Simulation summary

Q: What does an optimally tuned hybrid (PBE-based) give for TiNa₂O₃ [Cmc2₁, orthorhombic]?
A: The calculated optimally tuned hybrid-functional separation between the lowest direct gap and the fundamental gap is 0.23 eV, the optimally tuned short-range exact-exchange fraction is 27.4 % and the Wannier function spread (tuning orbital) is 1.02 Å².

Task: estimate the PBE result for AlInF₄ [C222₁, orthorhombic].
Answer: density ρ 2.53 g cm⁻³, decomposition energy ΔEd (compound minus competing phases) 50 meV per atom and cohesive energy (E_coh) 4.59 eV atom⁻¹

Task: estimate the r2SCAN+rVV10 result for HgAg₂P₂ [Cmcm, orthorhombic].
Answer: shear modulus G 15.5 GPa and Young's modulus 43.2 GPa

Q: What does r2SCAN+rVV10 give for La2SbI2 [P-3m1]?
A: The atomic volume is 39.3 A^3/atom.

Q: What does r²SCAN give for L12 Zn₃Nb [Pm3̄m, cubic]?
A: The compression modulus is 137 GPa.

Q: What does r²SCAN give for RbLi2YF6 [P21/m]?
A: The density ρ is 3.66 g cm⁻³ and the cohesive energy (E_coh) is 4.93 eV atom⁻¹.

Task: estimate the HSE06 result for Hg₃TlO₂F₃ [Cm, monoclinic].
Answer: calculated direct band gap 3.17 eV

Q: What does r²SCAN give for IrZnF₇ [Imma, orthorhombic]?
A: The E_form is -1.96 eV atom⁻¹.

Task: estimate the r²SCAN result for RuZrSiAs [P4/nmm, tetragonal].
Answer: E_form -0.59 eV atom⁻¹

Task: estimate the r²SCAN result for NiCo₉ [R3̄m, rhombohedral].
Answer: density ρ 9.08 g cm⁻³, decomposition energy ΔEd (compound minus competing phases) 14 meV per atom, cohesive energy (E_coh) 4.71 eV atom⁻¹ and N(EF) 0.70 per eV per atom

Q: What does PBE give for SrLiAs [Pnma, orthorhombic]?
A: The E_form is -1.03 eV atom⁻¹.

Task: estimate the r²SCAN result for Fe₂NaO₃F [Cm, monoclinic].
Answer: magnetic moment 0.00 μB/atom

Q: What does HSE06 give for Co₂NiNa₂S₄ [C2/m, monoclinic]?
A: The calculated Eg is 2.22 eV.

Task: estimate the r2SCAN+U+rVV10 result for MnVO₇S [P2₁, monoclinic] (remark: the magnetic order is undecided).
Answer: maximum local magnetic moment 3.26 μB, saturation magnetization 0.34 T and E(lowest non-FM order) − E(FM) 0.0 meV per magnetic atom

Q: What does r2SCAN+rVV10 give for BaMn2As2 [I4/mmm]?
A: The density ρ is 5.75 g cm⁻³, the decomposition energy ΔEd (compound minus competing phases) is -183 meV per atom and the cohesive energy (E_coh) is 4.05 eV atom⁻¹.

Q: What does r2SCAN+U give for Co₃ZnO₄ [Pm, monoclinic]?
A: The magnetic moment is 0.00 μB/atom.